beta-PtO2 (Pnnm), (100) surface, 6.7 Å film by DFT-r2SCAN -> average nearest-neighbor distance 1.985 Å, slab thickness d between the centres of the outermost atoms 6.335 Å, minimum nearest-neighbour distance 1.970 Å
LaZrSi(100) surface (#129), slab thickness = 4.3 Å by DFT-r2SCAN -> work function Φ 2.70 eV